Calculated properties

Ge substituting for Al (next to 6 Al, 2 Pt and 6 Ru) in Ru3PtAl4 (space group Pmmm) (1 in 16) was studied in r²SCAN, where its N(E) within ~0.4 eV of EF equals 0.428 states/eV per atom.
Within r²SCAN, CoNi2AgAl4 (space group P4/mmm) is found to have a N(E) within ~0.4 eV of EF of 0.321 states/eV per atom, a spin polarization near the Fermi level of -15.45 % and a largest local magnetic moment (spin contribution) of 1.093 Bohr magnetons.
Within SevenNet-l3i5 (machine-learned potential), the Ag2CuSbTe4 (100) surface (space group I-42m) (12.4 Å slab) is found to have a surface formation energy of 0.3 J/m2.
the Ti2ZnN MAX phase (10-10) surface (12.9 Å slab) was studied in r²SCAN+D3(BJ)-ATM (remark: doubtful: it includes the strain energy of another functional's geometry), where its surface formation energy equals 2.6 J/m2.
The (100) surface of MgMnSi (space group P4/nmm) (5.7 Å film) was studied in HSEsol (remark: doubtful: it includes the strain energy of another functional's geometry), where its surface formation energy equals 1.3 J/m2.
Within r²SCAN, the YBO2Se (100) surface (space group Cmc21) (8.4 Å slab) is found to have an ionization energy of 5.2 eV.
In the lab, undoped BaTiO3 (perovskite, P4mm) shows a band gap of 3.3 eV (approximate). Within GGA-PBEsol, P substituting for O (site 1 of 2) in hexagonal BaTiO3 (space group P63/mmc) (1 in 18) is found to have a theoretical maximum gap around the Fermi energy of 0.345 eV and a theoretical energy of the lowest unoccupied state relative to the highest occupied state of 0.000 eV.
Within r²SCAN, Te(Bi) in hexagonal K3Bi (space group P63/mmc) (substitution level 1/6) (remark: doubtful) is found to have a net spin magnetisation per cell of 0.499 Bohr magnetons and a largest local magnetic moment (spin contribution) of 0.015 Bohr magnetons.
CuAl7 (space group P1) was studied in r²SCAN, where its lattice parameter along the a axis equals 2.810 Å, its b-axis lattice constant equals 4.781 Å and its c-axis length equals 9.524 Å.
Sc3RuGa2Al2Zn (space group Amm2) was studied in HSE, where its bulk modulus B0 equals 100 GPa.
GaIn4BP6 (space group Cm) was studied in r²SCAN, where its electron band mass equals 0.43 m_0.
W3Se5Te (space group Cm) was studied in GFN1-xTB (tight binding) (remark: doubtful: it relaxed to a cell whose proportions differ from the given one's by over 8%), where its electron band mass equals 0.53 m_0.